[PBEsol] cubic PbTiO₃: Hill shear modulus = 101.7 GPa, VRH Young's modulus = 259.3 GPa, elastic constant C11 = 320.8 GPa, elastic constant C12 = 128.4 GPa, elastic constant C44 = 105.5 GPa; vs experiment: C11 = 234 GPa (cubic paraelectric, 783 K), C44 = 62 GPa (cubic paraelectric, 783 K); PbTiO3 (P4mm): Young's modulus = 81 GPa (298 K)
[LDA] AlGaSe3 in R32: Hill shear modulus = 33.99 GPa, VRH Young's modulus = 89.29 GPa, elastic constant C11 = 133.7 GPa, elastic constant C12 = 62.62 GPa, elastic constant C13 = 47.00 GPa, elastic constant C33 = 138.0 GPa